First-principles data

Formula & Space group & Case & Functional & Remark & Result \\
\hline
Rh & Fm-3m & randomly placed Mo atoms on Rh sites, 5.8 per 100 lattice sites & DFT (PBEsol) & - & root-mean-square displacement of the atoms from their lattice sites 0.02 Å; largest principal strain against the perfect crystal at equal volume (in any cell, uncertain by up to 2 points) 0.1 % \\
amorphous In-Ga-Zn-O (In:Ga:Zn = 3:2:1) & - & Zn atom (bonded to 5 O; 3.83 Å from the defect) at an O vacancy (charge +2; the missing O was bonded to 1 In, 2 Ga and 1 Zn; nearest metals Zn at 2.4 Å, Ga at 2.5 Å, In at 2.8 Å, Ga at 2.9 Å and Ga at 3.5 Å) & DFT (r2SCAN) & such values missed their lab check; a learned potential made the glass & quadrupole coupling C_Q of ⁶⁷Zn 12.5 MHz; field-gradient asymmetry η 0.56 \\
F-terminated Ge(111) with one F per top-layer Ge atom & - & etch step (*Ge)2GeF2 + HCl(g) → (*Ge)GeClF2 + *GeH (HCl breaking the Ge-Ge back bond; once the site has reacted with 1 F2), 1.25 nm^2 surface supercell & transition-state theory on RPBE//r²SCAN+rVV10 & r2SCAN+rVV10 missed its lab check on barriers; an adsorbed atom starts beneath the surface; other bonds change too & log10 of the rate of crossing the barrier in s⁻¹ (from the gas at 1 Torr, per free site, 25 °C) -14.3; log10 of the rate of crossing the barrier in s⁻¹ (from the gas at 1 Torr, per free site, 250 °C) -6.6; log10 of the rate of crossing the barrier in s⁻¹ (from the gas at 1 Torr, per free site, 600 °C) -2.4 \\
bixbyite In2O3 & Ia-3 & Mg on In's site next to N on O's site, charge +2, C1 symmetry, local vibrational mode: the highest of 2, mainly a stretch of O-N & HSE06 at r²SCAN's lattice & its lab check passed, but had no case like this & harmonic wavenumber 1515 cm-1 \\